compound & space group & functional & lattice parameter a [angstrom] & lab value \\
\hline
CoPt3 & Pm-3m & B3LYP & 3.952 & a = 3.831 Å (ordered Cu3Au type) \\